crystal; space group; case; method; result
orthorhombic EuSn; Cmcm, #63; (110) face, terminated by Eu over Sn; DFT (r2SCAN); sphere-integrated magnetic moment of the topmost europium atoms 6.99 Bohr magnetons
monoclinic CrSnO₄; P2₁/c, #14; (001) face, terminated by O over O and CrSn; DFT (r2SCAN); sphere-integrated magnetic moment of the topmost chromium atoms 1.40 Bohr magnetons
rhombohedral SrMnF₆; R-3m, #166; (10-10) face, terminated by F over 2 F and SrMn; r2SCAN+U; sphere-integrated magnetic moment of the topmost manganese atoms 2.49 Bohr magnetons
tetragonal Sr₃Fe₂O₅Cl₂; I4/mmm, #139; (001) face, terminated by Cl over Sr; r2SCAN+U; sphere-integrated magnetic moment of the topmost iron atoms 3.76 Bohr magnetons
Sc2FeZnC; P4/mmm; (110) surface, ending in half a plane of Sc over FeZnC; DFT (r2SCAN); sphere-integrated magnetic moment of the topmost iron atoms 1.99 Bohr magnetons
CuGeO3; P21/c; (10-2) surface, ending in O over CuGeO; DFT (r2SCAN); sphere-integrated magnetic moment of the topmost copper atoms 0.65 Bohr magnetons
orthorhombic YFe₆Ga₆; Immm, #71; (011) face, terminated by a half-occupied layer of Fe over 2 Ga; DFT (r2SCAN); sphere-integrated magnetic moment of the topmost iron atoms 2.93 Bohr magnetons
Zr6FeSb2; P-62m; (10-10) surface, ending in Zr over Sb; DFT (r2SCAN); sphere-integrated magnetic moment of the topmost iron atoms 1.34 Bohr magnetons
tetragonal GdAu₂Si₂; I4/mmm, #139; (103) face, terminated by Au over Si; DFT (r2SCAN); sphere-integrated magnetic moment of the topmost gadolinium atoms 7.08 Bohr magnetons
FeTe; Cmme; (001) surface, ending in Te over 2 Fe; r2SCAN+rVV10; sphere-integrated magnetic moment of the topmost iron atoms 3.07 Bohr magnetons
orthorhombic Ti; Cmcm, #63; (021) face, terminated by Ti over Ti and Ti; DFT (r2SCAN); sphere-integrated magnetic moment of the topmost titanium atoms 0.96 Bohr magnetons
monoclinic AgNi(CO₃)₂; C2/c, #15; (110) face, terminated by a half-occupied layer of O over a half-occupied layer of O and C; r2SCAN+U; "sphere-integrated magnetic moment of the topmost silver atoms 0.28 Bohr magnetons; sphere-integrated magnetic moment of the topmost nickel atoms 1.71 Bohr magnetons"
β-MnB₄O₇; -; (010) face, terminated by O over 2 B, Mn, 4 O and 2 O; r2SCAN+U; sphere-integrated magnetic moment of the topmost manganese atoms 4.27 Bohr magnetons
monoclinic CePO₄; P2₁/c, #14; (001) face, terminated by O over 2 O; r2SCAN+U; sphere-integrated magnetic moment of the topmost cerium atoms 0.95 Bohr magnetons
monoclinic FeCoSn₂; P2/m, #10; (100) face, terminated by a half-occupied layer of FeCo over 3 Sn; DFT (r2SCAN); "sphere-integrated magnetic moment of the topmost iron atoms 2.92 Bohr magnetons; sphere-integrated magnetic moment of the topmost cobalt atoms 1.78 Bohr magnetons"
hexagonal Ba₃Cr₂MoO₉; P6₃/mmc, #194; (10-12) face, terminated by Ba (out of BaO₂) over a half-occupied layer of Ba, 2 O (out of BaO₂) and Cr; r2SCAN+U; sphere-integrated magnetic moment of the topmost chromium atoms 2.09 Bohr magnetons
orthorhombic MoMnAs₂; Pmn2₁, #31; (010) face, terminated by As over MoMn; DFT (r2SCAN); sphere-integrated magnetic moment of the topmost manganese atoms 3.65 Bohr magnetons
trigonal BaRhRuO₆; P312, #149; (0001) face, terminated by a half-occupied layer of Ba over 3 O; DFT (r2SCAN); "sphere-integrated magnetic moment of the topmost rhodium atoms 0.47 Bohr magnetons; sphere-integrated magnetic moment of the topmost ruthenium atoms 1.02 Bohr magnetons"
hexagonal Ni₃In; -; (10-10) face, terminated by In over Ni; DFT (r2SCAN); sphere-integrated magnetic moment of the topmost nickel atoms 0.69 Bohr magnetons
tetragonal CrFe₂Rh; I4/mmm, #139; (101) face, terminated by a half-occupied layer of Cr over Fe; DFT (r2SCAN); "sphere-integrated magnetic moment of the topmost chromium atoms 3.69 Bohr magnetons; sphere-integrated magnetic moment of the topmost iron atoms 3.14 Bohr magnetons; sphere-integrated magnetic moment of the topmost rhodium atoms 0.56 Bohr magnetons"
VNiGe; Pnma; (001) surface, ending in V over Ge; DFT (r2SCAN); sphere-integrated magnetic moment of the topmost vanadium atoms 2.17 Bohr magnetons
CdI2-type TiCl₂; -; (0001) face, terminated by Cl over Ti; r2SCAN+U+rVV10; sphere-integrated magnetic moment of the topmost titanium atoms 1.54 Bohr magnetons
LaCo4B; P6/mmm; (11-22) surface, ending in Co over 2 Co; DFT (r2SCAN); sphere-integrated magnetic moment of the topmost cobalt atoms 1.36 Bohr magnetons
GdSnO; P4/nmm; (100) surface, ending in GdSnO over GdSnO; DFT (r2SCAN); sphere-integrated magnetic moment of the topmost gadolinium atoms 6.80 Bohr magnetons